When ordered K0.5Na0.5Cl in I41/amd, tetragonal is calculated with r2SCAN+rVV10, the D_calc is 2.10 g cm⁻³, the E_compound − E_competing phases is 33 meV atom⁻¹ and the cohesive energy Ec is 3.35 eV per atom. In the lab, K0.5Na0.5Cl (alloy, Fm-3m) shows a density of 2.0368 g/cm³ (directly measured bulk density, includes Schottky defects).
When Ac2HgIr in R3m, rhombohedral is calculated with r2SCAN meta-GGA, the D_calc is 10.74 g cm⁻³, the cohesive energy Ec is 4.17 eV per atom and the electronic DOS g(EF) is 0.74 per eV per atom.
We ran r2SCAN meta-GGA on HfP2Sc in R-3m, rhombohedral and found that its D_calc is 6.50 g cm⁻³, its E_compound − E_competing phases is 7 meV atom⁻¹, its cohesive energy Ec is 5.87 eV per atom and its electronic DOS g(EF) is 0.35 per eV per atom.
When CsF4Tl in Amm2, orthorhombic is calculated with r2SCAN meta-GGA, the D_calc is 5.17 g cm⁻³ and the E_compound − E_competing phases is 22 meV atom⁻¹. In experiments on CsF4Tl (Pca21), the density is 5.86 g/cm³ (X-ray).
We ran r2SCAN meta-GGA on Cu2LiSb2Y in P-3m1, trigonal and found that its D_calc is 6.61 g cm⁻³, its E_compound − E_competing phases is 21 meV atom⁻¹, its cohesive energy Ec is 3.72 eV per atom and its electronic DOS g(EF) is 0.08 per eV per atom.
We ran DFT (PBE) on BrCaSi in P-3m1, trigonal and found that its D_calc is 2.87 g cm⁻³, its E_compound − E_competing phases is 60 meV atom⁻¹, its cohesive energy Ec is 3.78 eV per atom and its electronic DOS g(EF) is 0.24 per eV per atom.
When P4Si5Zn in I4/m, tetragonal is calculated with r2SCAN meta-GGA, the D_calc is 3.53 g cm⁻³, the cohesive energy Ec is 3.67 eV per atom and the electronic DOS g(EF) is 0.343 per eV per atom.
We ran r2SCAN+rVV10 on LiBiTe2 in R-3m and found that its D_calc is 6.66 g cm⁻³ and its E_compound − E_competing phases is 4 meV atom⁻¹.
We ran r2SCAN+D4 on TeI in C2/m and found that its D_calc is 4.67 g cm⁻³ and its E_compound − E_competing phases is 106 meV atom⁻¹. Measurements on TeI (β, C2/m) find a density of 5.56 g/cm³ (single crystal, X-ray density, X-ray diffraction).
We ran rev-vdW-DF2 on As2CaPb2 in R-3m, rhombohedral and found that its D_calc is 6.97 g cm⁻³, its E_compound − E_competing phases is -63 meV atom⁻¹ and its electronic DOS g(EF) is 0.04 per eV per atom.
We ran r2SCAN+rVV10 on TlCl (thallium(I) chloride) in Cmmm, orthorhombic and found that its D_calc is 6.60 g cm⁻³, its E_compound − E_competing phases is 34 meV atom⁻¹ and its cohesive energy Ec is 3.01 eV per atom. Measurements on TlCl (CsCl type (B2), Pm-3m) find a density of 7 g/cm³. Measurements on TlCl (Pm-3m) find a cohesive energy of 121.7 kcal/mol.
When MoO5Sr2 in P4mm, tetragonal is calculated with r2SCAN meta-GGA, the D_calc is 4.49 g cm⁻³, the E_compound − E_competing phases is 157 meV atom⁻¹ and the cohesive energy Ec is 5.61 eV per atom.